First-principles data

Q: What does rev-vdW-DF2 give for TaTeSe [Cm]?
A: The magnetic moment per atom is 0.00 μB/atom.

Q: What does r²SCAN+U give for c-hafnia (no spin)?
A: The density ρ is 10.80 g/cm^3.
Measurements on HfO2 (fluorite, Fm-3m) find a density of 10.3 g/cm³ (high-temperature phase).

Q: What does r²SCAN+U give for TlFeF6 [R-3]?
A: The largest site-resolved magnetic moment is 4.09 μ_B, the μ0M is 0.00 T and the ferromagnetic stabilization energy relative to the lowest competing magnetic order is -8 meV per magnetic atom.

Q: What does r²SCAN+rVV10 give for Na6SbSI [F-43m]?
A: The magnetic moment per atom is 0.00 μB/atom.